{"formula": "a-InGaZnO4 (cooling rate 270 K/ps)", "case": "Zn atom (bonded to 4 O at 1.94 to 2.10 Å), defect-free, quenched sample 3", "xc": "HSE06 on r2SCAN geometries", "remark": "such values missed their lab check; a learned potential made the glass", "quadrupole coupling C_Q of ⁶⁷Zn [MHz]": 25.6}